GeS2 (P42/nmc) | r2SCAN meta-GGA (remark: doubtful: it includes the strain energy of another functional's geometry) | total energy with respect to the I4̄2d structure 32.62 meV/atom